Computed values

* orthorhombic lanthanum aluminum germanide La3Al2Ge2 (Immm): DFT (PBE) net magnetic moment μ 0.00 μ_B/atom
* As in Si(001) at +3% strain under Sb at Δμ = −0.7 eV: DFT (r2SCAN) surface energy σ 0.988 J m⁻², clearing chemical potential -1.14 eV, surface stress (mean) 0.175 N/m, distance in chemical potential to a phase boundary 0.38 eV
* half-Heusler VRuSb (F-43m): r2SCAN+rVV10 atomic volume 17.9 Å^3/atom
* WS2, doped with 10^18 cm⁻³ Nb, grown at 675 °C with anion share 0.1: r2SCAN log10 of the free hole concentration p in cm⁻³ 17.55, supersaturation (μ − μ_sat) -0.749 eV